DFT results

Formula  Symmetry  Case  Theory  Result  experiment
wurtzite ZnO  P63mc, hexagonal  -  PET-MAD-S 1.6+D3(BJ) (machine-learned potential)  mean lattice thermal conductivity at 300 K 52.90 W/(m K); lattice thermal conductivity across the c axis at 300 K 47.98 W/(m K); lattice thermal conductivity along the c axis at 300 K 62.75 W/(m K); mean lattice thermal conductivity at 300 K with a single isotope of each element 59.72 W/(m K)  thermal conductivity = 0.54 W/(cm K) (wurtzite, approximate value), thermal conductivity = 60 W/(m K) (wurtzite, in the basal plane), thermal conductivity = 54 W/(m K) (single crystal, along c, 300 K)
Al4P2AsSb  Pmm2, orthorhombic  at 1.5 GPa  PET-OMAD-S+D3(BJ) (machine-learned potential)  mean lattice thermal conductivity at 300 K 24.67 W/(m K); mean lattice thermal conductivity at 300 K with a single isotope of each element 24.93 W/(m K)  -
Mg4CdZnO6  P-3m1, trigonal  -2.4% uniaxial strain along [0001]  PET-OMat-S (machine-learned potential)  mean lattice thermal conductivity at 300 K 7.753 W/(m K); lattice thermal conductivity across the c axis at 300 K 8.453 W/(m K); lattice thermal conductivity along the c axis at 300 K 6.354 W/(m K); mean lattice thermal conductivity at 300 K with a single isotope of each element 7.935 W/(m K)  -
1T-HfS2  P-3m1, trigonal  -  rev-vdW-DF2  mean lattice thermal conductivity at 300 K 11.93 W/(m K); lattice thermal conductivity across the c axis at 300 K 16.29 W/(m K); lattice thermal conductivity along the c axis at 300 K 3.210 W/(m K); mean lattice thermal conductivity at 300 K with a single isotope of each element 12.02 W/(m K)  -
BaSrCl4  P4/mmm, tetragonal  1 + 1 superlattice  DFT-r2SCAN  mean lattice thermal conductivity at 300 K 2.020 W/(m K); lattice thermal conductivity across the c axis at 300 K 2.126 W/(m K); lattice thermal conductivity along the c axis at 300 K 1.809 W/(m K); mean lattice thermal conductivity at 300 K with a single isotope of each element 2.035 W/(m K)  -
tetragonal LaNbO4  -  -  PET-OMat-S (machine-learned potential)  mean lattice thermal conductivity at 300 K 3.199 W/(m K); lattice thermal conductivity across the c axis at 300 K 3.471 W/(m K); lattice thermal conductivity along the c axis at 300 K 2.654 W/(m K); mean lattice thermal conductivity at 300 K with a single isotope of each element 3.200 W/(m K)  -
InAl3P4  P-4m2, tetragonal  at 1 GPa  PET-OMat-S+D3(BJ) (machine-learned potential)  mean lattice thermal conductivity at 300 K 27.38 W/(m K); lattice thermal conductivity across the c axis at 300 K 33.01 W/(m K); lattice thermal conductivity along the c axis at 300 K 16.13 W/(m K); mean lattice thermal conductivity at 300 K with a single isotope of each element 27.43 W/(m K)  -
LaAgO2  P63/mmc, hexagonal  -  PET-MAD-S 1.6+D3(BJ) (machine-learned potential)  mean lattice thermal conductivity at 300 K 13.11 W/(m K); lattice thermal conductivity across the c axis at 300 K 11.66 W/(m K); lattice thermal conductivity along the c axis at 300 K 16.02 W/(m K); mean lattice thermal conductivity at 300 K with a single isotope of each element 13.21 W/(m K)  -
InAl2BN4  P-42m, tetragonal  +3.6% uniaxial strain along [001]  PET-OMAD-S (machine-learned potential)  mean lattice thermal conductivity at 300 K 42.03 W/(m K); lattice thermal conductivity across the c axis at 300 K 43.61 W/(m K); lattice thermal conductivity along the c axis at 300 K 38.86 W/(m K); mean lattice thermal conductivity at 300 K with a single isotope of each element 42.37 W/(m K)  -
zincblende ZnSe  -  +2.25% shear strain between [110] and [001]  DFT-r2SCAN  mean lattice thermal conductivity at 300 K 18.47 W/(m K); mean lattice thermal conductivity at 300 K with a single isotope of each element 19.61 W/(m K)  unstrained ZnSe (sphalerite, F-43m): thermal conductivity = 19 W/(m K)
Ge-I  -  at 3 GPa  DFT-PBEsol  mean lattice thermal conductivity at 300 K 55.98 W/(m K); mean lattice thermal conductivity at 300 K with a single isotope of each element 62.89 W/(m K)  Ge (Fd-3m) at ambient pressure: thermal conductivity = 0.599 W/(cm K) (300 K, high-purity)
AlBAs2  P-4m2, tetragonal  -1% biaxial strain in the (001) plane  PET-OMAD-S+D3(BJ) (machine-learned potential)  mean lattice thermal conductivity at 300 K 76.64 W/(m K); lattice thermal conductivity across the c axis at 300 K 84.45 W/(m K); lattice thermal conductivity along the c axis at 300 K 61.04 W/(m K); mean lattice thermal conductivity at 300 K with a single isotope of each element 77.54 W/(m K)  -